Simulation summary

Task: estimate the r²SCAN result for an ultrathin sheet of InCl (indium monochloride).
Answer: ionization potential 5.6 eV